Computed values

Within DFT-PBE, SnSi<sub>2</sub>Ge<sub>3</sub> (I-4m2) is found to have an elastic Debye temperature of 363.2 K.
CdHg3Zn2S6 (P3m1) was studied in DFT-PBE, where its formation energy equals -0.40 eV/atom.
Within WC, Sr<sub>2</sub>HfTaO<sub>6</sub> (P4/mmm) is found to have a density of states within about 0.2 eV of the Fermi level of 0.235 states/eV per atom.
TaTiRu<sub>2</sub> (P4/mmm) ((100) plane strained biaxially by +1.5%) was studied in LAK, where its theoretical band gap equals 0.00 eV.
Ni<sub>2</sub>PCl (P-4m2) was studied in DFT-PBE (remark: without LO-TO splitting), where its highest zone-center phonon frequency equals 472 cm-1.
Within EAM (force field), NiAl5 (R-3c) (remark: without LO-TO splitting) is found to have a highest zone-center phonon frequency of 400 cm-1.
Within DFT-PBEsol, Nb<sub>5</sub>P<sub>6</sub> (P6<sub>3</sub>/mcm) is found to have a density of states within about 0.4 eV of the Fermi level of 0.442 states/eV per atom.
rock-salt cesium chloride (Fm-3m) was studied in HSE06@PBE, where its theoretical smallest direct gap equals 6.349 eV. Measurements on CsCl (Pm-3m) find a band gap of 8.2 eV.